Computed values

m-HfO$_{2}$ (001) slab in vacuum (P21/c, 6 cation layers), 2×1 cell, bare, doped with 1 N for O and 1 F for O per 53 Å² cell, dopants in the outermost cation layer by r2SCAN+rVV10 (remark: this method missed its lab check) -> segregation energy relative to the middle of the film (negative if favorable) -0.921 eV per N